Computed values

At the PBE level, AlGa5N6 (space group #156) (-1.2% biaxial strain in the (10-10) plane) (remark: without LO-TO splitting) shows a highest phonon wavenumber at q = 0 (without LO–TO splitting) of 773 1/cm.